## AgHg3BiO6 (R-3c, No. 167)
DFT (PBEsol) results
remark: doubtful: the cell is unstable against strain in DFT
elastic constant C11: 47.76 GPa
elastic constant C12: 71.54 GPa
elastic constant C13: 41.08 GPa
elastic constant C33: 99.68 GPa
elastic constant C44: 6.95 GPa

## In2Ga2S3Se3 (R3)
N12 results
elastic constant C11: 102.5 GPa
elastic constant C12: 72.46 GPa
elastic constant C13: 32.29 GPa
elastic constant C33: 92.28 GPa
elastic constant C44: 3.25 GPa

## Ca3W2N6 (I4/mmm, No. 139)
MACE-MPA-0 (machine-learned potential) results
elastic constant C11: 203.1 GPa
elastic constant C12: 146.2 GPa
elastic constant C13: 84.49 GPa
elastic constant C33: 209.5 GPa
elastic constant C44: -98.07 GPa

## WCo2Ni (I-4m2, No. 119)
EAM (force field) results
elastic constant C11: 169.8 GPa
elastic constant C12: 285.6 GPa
elastic constant C13: 178.9 GPa
elastic constant C33: 245.3 GPa
elastic constant C44: 96.90 GPa

## AgZnIn (P3m1, No. 156)
PET-MAD-S 1.6 (machine-learned potential) results
elastic constant C11: 65.57 GPa
elastic constant C12: 59.80 GPa
elastic constant C13: 52.10 GPa
elastic constant C33: 115.0 GPa
elastic constant C44: 19.87 GPa

## NiAg7Al8 (Pm-3m, No. 221)
hybrid DFT (HSE06) results
remark: doubtful: the cell is unstable against strain in DFT
elastic constant C11: 37.92 GPa
elastic constant C12: 115.4 GPa
elastic constant C44: 19.44 GPa

## MoCoNi (P3m1)
EAM (force field) results
elastic constant C11: 182.0 GPa
elastic constant C12: 90.64 GPa
elastic constant C13: 72.43 GPa
elastic constant C33: 240.5 GPa
elastic constant C44: 29.79 GPa

## Zr4CuGa (P4/mcc, No. 124)
PET-OMat-S (machine-learned potential) results
elastic constant C11: 127.6 GPa
elastic constant C12: 75.65 GPa
elastic constant C13: 84.13 GPa
elastic constant C33: 125.7 GPa
elastic constant C44: 33.84 GPa
highest zone-centre vibration of the computed cell: 238.7 cm⁻¹

## KCoCl3 (P63/mmc)
MACE-MPA-0 (machine-learned potential) results
elastic constant C11: 40.06 GPa
elastic constant C12: 16.42 GPa
elastic constant C13: 8.94 GPa
elastic constant C33: 42.24 GPa
elastic constant C44: 0.08 GPa

## Fe4Pd5 (I4/mmm, No. 139)
DFT (r2SCAN) results
remark: doubtful: the cell is unstable against strain in DFT
elastic constant C11: 180.7 GPa
elastic constant C12: 218.5 GPa
elastic constant C13: 151.1 GPa
elastic constant C33: 200.3 GPa
elastic constant C44: -30.04 GPa

## SrAu5Ga (I-4m2, No. 119)
PET-OMat-S (machine-learned potential) results
remark: doubtful: the cell is unstable against strain in DFT
elastic constant C11: 76.56 GPa
elastic constant C12: 106.1 GPa
elastic constant C13: 62.23 GPa
elastic constant C33: 147.1 GPa
elastic constant C44: 12.98 GPa

## GeScGaTe4 (I-4, No. 82)
PET-MAD-S 1.6 (machine-learned potential) results
elastic constant C11: 33.59 GPa
elastic constant C12: 19.07 GPa
elastic constant C13: 19.45 GPa
elastic constant C33: 26.49 GPa
elastic constant C44: 7.43 GPa
highest zone-centre vibration of the computed cell: 237.3 cm⁻¹

## MnCu2Ga (Fm-3m)
SevenNet-l3i5 (machine-learned potential) results
elastic constant C11: 110.7 GPa
elastic constant C12: 114.2 GPa
elastic constant C44: 56.32 GPa

## MoCo2Ni (I-4m2, No. 119)
EAM (force field) results
elastic constant C11: 115.8 GPa
elastic constant C12: 193.9 GPa
elastic constant C13: 137.2 GPa
elastic constant C33: 183.6 GPa
elastic constant C44: 86.00 GPa

## Pd2CuAl3 (P-3m1, No. 164)
EAM (force field) results
elastic constant C11: 94.77 GPa
elastic constant C12: 66.87 GPa
elastic constant C13: 49.63 GPa
elastic constant C33: 139.3 GPa
elastic constant C44: -5.05 GPa

## YNbSe4 (I41/a, No. 88)
PET-OMAD-S (machine-learned potential) results
remark: doubtful: the cell is unstable against strain in DFT
elastic constant C11: 88.77 GPa
elastic constant C12: 59.18 GPa
elastic constant C13: 42.85 GPa
elastic constant C33: 74.61 GPa
elastic constant C44: 2.77 GPa

## RaWF6 (R-3m)
PET-MAD-S 1.6 (machine-learned potential) results
elastic constant C11: 74.26 GPa
elastic constant C12: 42.06 GPa
elastic constant C13: 37.82 GPa
elastic constant C33: 77.51 GPa
elastic constant C44: 1.63 GPa

## NaAg3ZrS4 (P-43m, No. 215)
Hartree-Fock results
elastic constant C11: 35.76 GPa
elastic constant C12: 5.99 GPa
elastic constant C44: -16.60 GPa
highest zone-centre vibration of the computed cell: 375.2 cm⁻¹

## SrCu2Se2 (P-3m1, No. 164)
DFT (PBEsol) results
remark: doubtful: the cell is unstable against strain in DFT
elastic constant C11: 119.1 GPa
elastic constant C12: 45.94 GPa
elastic constant C13: 42.15 GPa
elastic constant C33: 121.7 GPa
elastic constant C44: -31.01 GPa

## CuSnSb (P3m1, No. 156)
SevenNet-l3i5 (machine-learned potential) results
elastic constant C11: 45.93 GPa
elastic constant C12: 31.98 GPa
elastic constant C13: 22.78 GPa
elastic constant C33: 48.72 GPa
elastic constant C44: -4.04 GPa

## KGaTe2 (I-42d, No. 122)
hybrid DFT (HSE06) results
remark: doubtful: the cell is unstable against strain in DFT
elastic constant C11: 46.74 GPa
elastic constant C12: 17.59 GPa
elastic constant C13: 14.97 GPa
elastic constant C33: 16.19 GPa
elastic constant C44: 10.05 GPa

## LaPo (Fm-3m)
PET-MAD-S 1.6 (machine-learned potential) results
elastic constant C11: 126.7 GPa
elastic constant C12: 12.46 GPa
elastic constant C44: -2.69 GPa

## PdSi (P4/nmm, No. 129)
SevenNet-0 (machine-learned potential) results
elastic constant C11: 122.0 GPa
elastic constant C12: 142.4 GPa
elastic constant C13: 152.8 GPa
elastic constant C33: 302.5 GPa
elastic constant C44: -27.49 GPa

## Sc2CoSi2 (P4/mbm)
MACE-MPA-0 (machine-learned potential) results
remark: doubtful: the cell is unstable against strain in DFT
elastic constant C11: -1129 GPa
elastic constant C12: 1373 GPa
elastic constant C13: 87.03 GPa
elastic constant C33: 198.7 GPa
elastic constant C44: 84.31 GPa